DFT results

SnSSe (Pmc21, #26) / rev-vdW-DF2 / median optical excitation energy: 3.926 eV
InTaO4 (C2/m, #12) / PBEsol / median optical excitation energy: 7.353 eV